{"formula": "Fe2CoNi3", "sg": "P-3m1", "xc": "HSE06", "remark": "doubtful: the cells may be in different spin or electronic states, so their differences needn't come from the stated change", "total magnetic moment per atom [Bohr magnetons per atom]": 1.70}
{"formula": "BaSr3TiCoO8", "sg": "Amm2", "xc": "r²SCAN", "total magnetic moment per atom [Bohr magnetons per atom]": 0.07}